{"compound": "Pb14GdAgS16", "space_group": "R-3m", "method": "r2SCAN+rVV10", "density [g/cm³]": 7.40, "energy relative to competing phases [meV/atom]": 13, "cohesive energy [eV atom⁻¹]": 3.88}
{"compound": "AgCdAuSnS4", "space_group": "I-4", "method": "r2SCAN+rVV10", "density [g/cm³]": 5.74, "cohesive energy [eV atom⁻¹]": 3.36}
{"compound": "In16Sn15TeO56", "space_group": "R-3m", "method": "DFT (r2SCAN)", "density [g/cm³]": 7.11, "energy relative to competing phases [meV/atom]": 105, "cohesive energy [eV atom⁻¹]": 4.56, "DOS(EF) [per eV per atom]": 0.03}
{"compound": "SrPd5", "space_group": "P6/mmm", "method": "DFT (r2SCAN)", "density [g/cm³]": 9.24, "energy relative to competing phases [meV/atom]": -12, "cohesive energy [eV atom⁻¹]": 4.10, "DOS(EF) [per eV per atom]": 0.87, "experiment": "density 9.266 g/cm³ (Cu5Ca type)"}
{"compound": "AlRhF6", "space_group": "R32", "method": "DFT (r2SCAN)", "density [g/cm³]": 4.56, "energy relative to competing phases [meV/atom]": 27, "cohesive energy [eV atom⁻¹]": 4.60}
{"compound": "ordered MgSnAs0.5P1.5", "space_group": "C2", "method": "r2SCAN+rVV10", "density [g/cm³]": 3.71, "energy relative to competing phases [meV/atom]": 2, "cohesive energy [eV atom⁻¹]": 3.44}
{"compound": "SrY2PO2N3", "space_group": "Fmm2", "method": "DFT (r2SCAN)", "density [g/cm³]": 5.46, "energy relative to competing phases [meV/atom]": 26, "cohesive energy [eV atom⁻¹]": 5.98}
{"compound": "LaFeSi", "space_group": "P4/nmm", "method": "DFT (r2SCAN)", "density [g/cm³]": 5.97, "energy relative to competing phases [meV/atom]": 62, "cohesive energy [eV atom⁻¹]": 4.90, "DOS(EF) [per eV per atom]": 0.74}
{"compound": "K2CuNbO3Te", "space_group": "P4/nmm", "method": "DFT (r2SCAN)", "density [g/cm³]": 4.77, "energy relative to competing phases [meV/atom]": 102, "cohesive energy [eV atom⁻¹]": 4.75, "DOS(EF) [per eV per atom]": 0.15}
{"compound": "Ta2GeB2", "space_group": "Pmmn", "method": "DFT (r2SCAN)", "density [g/cm³]": 12.70, "energy relative to competing phases [meV/atom]": 144, "cohesive energy [eV atom⁻¹]": 6.96, "DOS(EF) [per eV per atom]": 0.20}
{"compound": "Ca3SnTe4", "space_group": "Pm-3m", "method": "r2SCAN+rVV10", "density [g/cm³]": 4.88, "energy relative to competing phases [meV/atom]": 6, "cohesive energy [eV atom⁻¹]": 4.01}
{"compound": "Sr3Zn3Te2O12", "space_group": "Ia-3d", "method": "r2SCAN+rVV10", "density [g/cm³]": 5.72, "energy relative to competing phases [meV/atom]": -23, "cohesive energy [eV atom⁻¹]": 4.64}
{"compound": "Ni3CoTe8", "space_group": "R-3m", "method": "DFT (r2SCAN)", "density [g/cm³]": 6.94, "energy relative to competing phases [meV/atom]": 9, "cohesive energy [eV atom⁻¹]": 3.28, "DOS(EF) [per eV per atom]": 0.39}
{"compound": "PdHfO4", "space_group": "P2/c", "method": "DFT (r2SCAN)", "density [g/cm³]": 8.43, "energy relative to competing phases [meV/atom]": 92, "cohesive energy [eV atom⁻¹]": 5.67}
{"compound": "Mg2ZnBeTe4", "space_group": "I-4", "method": "r2SCAN+rVV10", "density [g/cm³]": 4.52, "energy relative to competing phases [meV/atom]": 27, "cohesive energy [eV atom⁻¹]": 3.12}
{"compound": "BaNi3Co2O10", "space_group": "Cmcm", "method": "r2SCAN+U+rVV10", "density [g/cm³]": 4.73, "energy relative to competing phases [meV/atom]": 48}